DFT results

clean CoSi2(111) with the surface stacking sequence Si/Co/Si, reacted GeH4 (split into GeH2 (on Co and Si) and 2 × H (on Si)), adsorbate coverage of 0.91 per nm² by r2SCAN on r2SCAN+rVV10 geometries (remark: other products may be lower) -> work function (WF) of the surface with the adsorbed species 4.82 eV
neutral H atom interacting with a neutral Ge atom in vacuum, germanium projectile, hydrogen target at rest, energies in the laboratory system, classical scattering by the repulsive branch of the lowest state identified by scalar-relativistic r2SCAN (remark: not checked against measurements) -> nuclear stopping cross-section ε_n at an incident energy of 7305 eV 166 eV Å², nuclear stopping cross-section ε_n at an incident energy of 21916 eV 218 eV Å², nuclear stopping cross-section ε_n at an incident energy of 73054 eV 261 eV Å², nuclear stopping cross-section ε_n at an incident energy of 219161 eV 245 eV Å²
bare TiSi2 (C54) (001), reaction HfCl4 → HfCl3* + Cl* at a full inhibitor layer of 3-hexyne (bound by hexyne → C6H9* + H*; 2.6 per nm²), less one molecule per cell,, cell footprint 1.57 nm² by r2SCAN+rVV10 (remark: not checked against measurements; the slab has a lower form) -> energy of the adsorbed products relative to the separated reactants -2.80 eV
amorphous In-Ga-Zn-O (In:Ga:Zn = 1:3:2), O atom (bonded to 1 In and 2 Ga; 2.69 Å from the defect) at an O vacancy holding two H (charge 0; as two H on metals; the missing O was bonded to 2 In, 1 Ga and 1 Zn; nearest metals In at 1.6 Å, Ga at 1.8 Å, Zn at 2.7 Å, In at 3.3 Å and Ga at 3.8 Å) by r2SCAN (remark: such values missed their lab check; a learned potential made the glass; the structure isn't a minimum in HSE06; includes a lasting rearrangement of the glass) -> ¹⁷O quadrupole coupling constant (C_Q) 4.13 MHz, quadrupolar asymmetry parameter η_Q 0.78